Compound	Space group	Theory	Calculated band gap [eV]
Hf$_3$Si$_2$	P4/mbm	HSEsol	0.00